Computed values

bare monoclinic HfO2(-111), Cl atom (bonded to Si; Cl-Si 2.11 Å) of intact adsorbed SiCl4, coverage 0.76 per nm² by r2SCAN ΔSCF on r2SCAN+rVV10 geometries (remark: its lab check passed, but had no case like this; at best metastable, as a reacted form is lower) -> Cl 2p3/2 binding energy (referenced to the vacuum level of the adsorbate-free surface, calibrated to one measured line) 204.26 eV
amorphous SiO₂ surface with OH at an areal density of 4.1 nm⁻², Cl atom (in Cl4Si2; bonded to Si; one of 4 alike) of the adsorbed product of the step O-H* + O-Si(SiCl3)Cl2* → (O)2Si(SiCl3)Cl* + HCl (earlier: Si2Cl6 binds at O-H and loses Cl as HCl; SiCl3 = trichlorosilyl), coverage 0.69 per nm² by PBEsol ΔSCF on r2SCAN+rVV10 geometries (remark: its lab check passed, but had no case like this; one small patch, and a learned potential made the glass; the surface is metastable, as it has a lower form; the product may have lower forms) -> Cl 2p3/2 binding energy (referenced to the vacuum level of the adsorbate-free surface, calibrated to one measured line) 205.67 eV
amorphous InGaZnO₄ surface with OH at an areal density of 6.9 nm⁻², Cl atom (bonded to Si; accepting 2 H bonds from O; one of 2 alike) of intact adsorbed Si2Cl6, coverage 0.86 per nm² by HSE06 ΔSCF on r2SCAN+rVV10 geometries (remark: its lab check passed, but had no case like this; one small patch, and a learned potential made the glass; the surface is metastable, as it has a lower form; at best metastable, as a reacted form is lower; a bond of the surface opens) -> Cl 2p3/2 binding energy (referenced to the vacuum level of the adsorbate-free surface, calibrated to one measured line) 203.41 eV
uncovered (111) face of copper, Cl atom (in Al2Cl5; bonded to Al; one of 2 alike) of reacted Al2Cl6 (split into Al2Cl5 (on Cu) and Cl (on Cu)), coverage 1.14 per nm² by RPBE ΔSCF on r2SCAN+rVV10 geometries (remark: its lab check passed, but had no case like this; other products may be lower) -> chlorine 2p3/2 electron binding energy below the Fermi level after calibration against a single experimental peak 198.51 eV
uncovered (0001) face of cobalt, Cl atom (bonded to Mo) of intact adsorbed MoCl5, coverage 1.19 per nm² by r2SCAN ΔSCF on r2SCAN+rVV10 geometries (remark: its lab check passed, but had no case like this; at best metastable, as a reacted form is lower; a charge-transfer final state, so the main line may lie higher) -> chlorine 2p3/2 electron binding energy below the Fermi level after calibration against a single experimental peak 197.56 eV
bare NiSi(010), in the setting Pnma, whose b is the shortest axis, Cl atom (in Cl3Si; bonded to Si; one of 2 alike) of reacted SiCl4 (split into Cl3Si (on Ni and Si) and Cl (on Si)), coverage 0.89 per nm² by PBEsol ΔSCF on r2SCAN+rVV10 geometries (remark: its lab check passed, but had no case like this; the thin slab distorts; the surface is metastable, as it has a lower form; other products may be lower) -> chlorine 2p3/2 electron binding energy below the Fermi level after calibration against a single experimental peak 199.57 eV
uncovered (0001) face of ruthenium, Cl atom (bonded to 3 Ru of the surface; one of 2 alike) of the adsorbed product of the step TiCl3* → TiCl2* + Cl* (earlier: TiCl4 dissociates at its bond to Cl), coverage 0.99 per nm² by PBEsol ΔSCF on r2SCAN+rVV10 geometries (remark: its lab check passed, but had no case like this; the product may have lower forms) -> chlorine 2p3/2 electron binding energy below the Fermi level after calibration against a single experimental peak 198.98 eV
bare amorphous Al2O3, Cl atom (in Cl3Hf; bonded to Hf; Cl-Hf 2.30 Å) of reacted HfCl4 (split into Cl3Hf (on Al and O) and Cl (on Al)), coverage 0.90 per nm² by PBEsol ΔSCF on r2SCAN+rVV10 geometries (remark: its lab check passed, but had no case like this; one small patch, and a learned potential made the glass; other products may be lower) -> Cl 2p3/2 binding energy (referenced to the vacuum level of the adsorbate-free surface, calibrated to one measured line) 205.41 eV